DFT results

According to rev-vdW-DF2, ring fragment cyclo[C(CH(CH₃)₂)CHCH₂C(CH₃)CHCH] adsorbed on the Ru(0001) facet has a shortest bond from adsorbate C to surface Ru of 2.16 Å, a shortest bond from adsorbate H to surface Ru of 1.84 Å, a longest C-C bond length within the adsorbate of 1.53 Å and a C-H bond length within the adsorbate of 1.17 Å.